DFT results

Task: estimate the optB88-vdW result for a neutral Zr interstitial in Hf3ZrO8 (space group I-42m) (24-atom cell, from the pure elements) (remark: doubtful: it includes the strain energy of another functional's geometry).
Answer: formation energy 4.1 eV

Q: What does MACE-MPA-0 (machine-learned potential) give for the Pt_Se[0] defect in a sheet of PtSe2 (Pt-rich environment, 36 atoms per supercell)?
A: The formation energy is 1.6 eV.

Q: What does BLYP give for a neutral O vacancy (5-fold site) in Ba2BiTaO6 (space group I4/m) (30-atom cell, from the pure elements) (remark: doubtful: it includes the strain energy of another functional's geometry)?
A: The formation energy is 4.8 eV.

Task: estimate the DFT (r2SCAN) result for the V_O[0] defect (site 6 of 6) in AlInZn3O6 (space group R3m, #160) (33-atom simulation cell, with respect to the elemental phases).
Answer: formation energy 4.6 eV

Q: What does PBEsol+D3(BJ) give for a neutral P vacancy in CuPt-ordered Ga2PAs (space group R3m) (28-atom cell, from the pure elements)?
A: The formation energy is 3.4 eV.

Task: estimate the DFT (r2SCAN) result for the V_N[0] defect in NbTaCN (space group P3m1, #156) (36-atom simulation cell, with respect to the elemental phases) (remark: doubtful: it includes the strain energy of another functional's geometry).
Answer: formation energy 3.6 eV

Task: estimate the MACE-MPA-0 (machine-learned potential) result for the V_Ag[0] defect in AlAg (space group R-3m, #166) (Al-rich environment, 32 atoms per supercell).
Answer: formation energy 0.5 eV

Task: estimate the DFT (r2SCAN) result for the V_O[0] defect (site 2 of 4) in NbTaO5 (space group Cm, #8) (28-atom simulation cell, with respect to the elemental phases) (remark: doubtful: it includes the strain energy of another functional's geometry).
Answer: formation energy 6.3 eV

Task: estimate the DFT-PBE result for the V_N[0] defect (site 2 of 4) in MoWN2 (space group P3m1, #156) (32-atom simulation cell, with respect to the elemental phases).
Answer: formation energy 1.1 eV

Task: estimate the r2SCAN+D3(BJ) result for the Se_i[0] defect in Mo2S3Se (space group P-3m1, #164) (36-atom simulation cell, with respect to the elemental phases).
Answer: formation energy 2.2 eV

Task: estimate the DFT (LDA) result for the V_I[0] defect in rock-salt NaI (Na-rich environment, 32 atoms per supercell) (remark: doubtful: it includes the strain energy of another functional's geometry).
Answer: formation energy 1.2 eV

Q: What does DFT (r2SCAN) give for the V_Ti[0] defect in TiMnO3 (space group R3c, #161) (40-atom simulation cell, with respect to the elemental phases) (remark: doubtful: it includes the strain energy of another functional's geometry)?
A: The formation energy is 7.9 eV.

Q: What does DFT-PBE give for a neutral Mg interstitial in BaMg4Si3 (space group P4/mmm) (32-atom cell, from the pure elements)?
A: The formation energy is 1.1 eV.

Task: estimate the MACE-MPA-0 (machine-learned potential) result for the Al_C[0] defect (next to 6 Ti) in AlTaTiC (space group P-3m1, #164) (32-atom simulation cell, with respect to the elemental phases).
Answer: formation energy 5.8 eV

Q: What does DFT (LDA) give for the In_Al[0] defect in AlInP2 (space group P-4m2, #115) (32-atom simulation cell, with respect to the elemental phases) (remark: doubtful: it includes the strain energy of another functional's geometry)?
A: The formation energy is 0.7 eV.

Q: What does PET-MAD-S 1.6 (machine-learned potential) give for the V_Nb[0] defect in 2H-NbS2 (space group P6_3/mmc, #194) (Nb-rich environment, 24 atoms per supercell) (remark: doubtful: it includes the strain energy of another functional's geometry)?
A: The formation energy is 6.2 eV.